First-principles data

With r2SCAN, we obtain for B6CdO18Pb8 [R-3] a highest polar LO phonon frequency of 1304 cm^-1.
Calculations on Mn4O8Sr [C2/m] with r²SCAN+U and HSE06 yield a highest polar LO phonon frequency of 717 cm^-1.
Calculations on AsSSi [P-1] with r²SCAN and r²SCAN+rVV10 yield a highest polar LO phonon frequency of 550 cm^-1.
With r2SCAN, we obtain for Ba6Nb4O18Sn [R-3m] a highest polar LO phonon frequency of 853 cm^-1.
With PBEsol+U, we obtain for KAgF3 (potassium trifluoroargentate(II)) [Pnma] a highest polar LO phonon frequency of 473 cm^-1.
Calculations on Mg2MnN3 [Cmc21] with r²SCAN and HSE06 yield a highest polar LO phonon frequency of 895 cm^-1.
Calculations on Ba3HoRu2O9 [P63/mmc] with r²SCAN and HSE06 yield a highest polar LO phonon frequency of 735 cm^-1.
With r²SCAN and r²SCAN+rVV10, we obtain for Ca6N2Te3 [R-3c] a highest polar LO phonon frequency of 526 cm^-1.